{"formula": "Co1 Cu6 Ga3", "sg": "P4/mmm", "case": "(110) surface plane", "xc": "r2SCAN", "work function [eV]": 4.76}
{"formula": "Al1 Ir1 Si1", "sg": "Cmce", "case": "(110) surface plane", "xc": "r2SCAN", "work function [eV]": 4.51}
{"formula": "Al1 Ru4 Si3", "sg": "P4/mmm", "case": "(103) surface plane", "xc": "r2SCAN", "work function [eV]": 4.76}
{"formula": "As2 Bi1 In2", "sg": "P-6m2", "case": "(0001) surface plane", "xc": "r²SCAN+rVV10", "work function [eV]": 4.23}
{"formula": "In2Sn", "sg": "P-3m1", "case": "(10-13) surface", "xc": "r²SCAN+rVV10", "work function [eV]": 4.04}
{"formula": "B4 La1 Mn1", "sg": "Cmmm", "case": "(111) surface plane", "xc": "r2SCAN", "work function [eV]": 3.29}
{"formula": "YB2C4", "sg": "Cmmm", "case": "(021) surface", "xc": "r2SCAN", "work function [eV]": 4.06}
{"formula": "C2 Li1 Mg1 O3 Ta1 Ti2", "sg": "P21/m", "case": "(113) surface plane", "xc": "r2SCAN", "work function [eV]": 3.31}
{"formula": "Cu1 K2 Sb2 Zn1", "sg": "P-6m2", "case": "(11-23) surface plane", "xc": "r²SCAN+rVV10", "work function [eV]": 3.70}
{"formula": "Al1 B4 Dy1", "sg": "P6/mmm", "case": "(11-24) surface plane", "xc": "r2SCAN", "work function [eV]": 3.51}
{"formula": "Sc3WN", "sg": "Pm-3m", "case": "(210) surface", "xc": "r2SCAN", "work function [eV]": 3.26}
{"formula": "Al1 Os4 Si3", "sg": "P4/mmm", "case": "(104) surface plane", "xc": "r2SCAN", "work function [eV]": 5.12}